Compound, Symmetry, System, Theory, Bond deficit of the ideal cut normalised to the bulk bond count (r_cut = 3.45 Å) [%], Ratio of undercoordinated to total atoms Nuc/N_tot for the ideal bulk truncation [%]
Ti, P63/mmc, "free-standing 0.87 nm diameter [2-1-10] nanowire, 10 atoms per repeat", r²SCAN, 30, 80